compound; space group; functional; remark; excess enthalpy over a mechanical mixture of P-3m1 Mg2B and P-3m1 Mg2C [meV/atom]
Mg4BC; P3m1; PBEsol; doubtful: the cell and its end members may not have kept one structure; -158.9